LaInWO6 (space group P-31c) | DFT-HSE06 | calculated band gap E_g 4.15 eV
Cs3GeS3 (space group C2/m) | r2SCAN+rVV10 | calculated band gap E_g 2.49 eV
Ti2CoIr2CuIn2 (space group P-4m2) | DFT-r2SCAN | calculated band gap E_g 0.00 eV
AsBiCs4K2 (space group P-6m2) | DFT-HSE06 | calculated band gap E_g 0.54 eV
Ba2CeCo2O6 (space group C2/m) | DFT-HSE06 | calculated band gap E_g 2.77 eV
K2NaIrF6 (space group I4/m) | DFT-HSE06 | calculated band gap E_g 4.62 eV
PaTe2I2 (space group C2/m) | DFT-HSE06 | calculated band gap E_g 1.15 eV
FRb3S (space group P4/mbm) | DFT-HSE06 | calculated band gap E_g 3.24 eV